DFT results

PBEsol predicts that Na2ScSbS4 (P2/m) has an average S-site bond length (6 nearest neighbors) of 2.767 Å.

r²SCAN predicts that SrMnSO6 (P312, #149) has a volume of 11.7 Å^3/atom.

PBEsol predicts that Y2Mn3CoSi4 (P-4m2, #115) has a volume of 14.9 Å^3/atom.

PBEsol gives WAl5 (R32, #155) (+1% biaxial strain in the (10-10) plane) a theoretical bandgap energy of 0.00 eV.